{"compound": "Ti₆SeO₅", "space_group": "P-62m", "system": "(10-10) plane strained biaxially by -1%", "method": "GFN1-xTB (tight binding)", "computed bandgap energy [eV]": 0.00}
{"compound": "chalcopyrite-type CuPN₂", "system": "under uniaxial strain of +2.25% in the [110] direction", "method": "GLLB-SC", "computed bandgap energy [eV]": 3.81}
{"compound": "SrCu₂Ge", "space_group": "R-3m", "method": "r²SCAN", "computed bandgap energy [eV]": 0.00}
{"compound": "HfPt₅Al₄", "space_group": "P4/mmm", "method": "PBEsol", "computed bandgap energy [eV]": 0.00}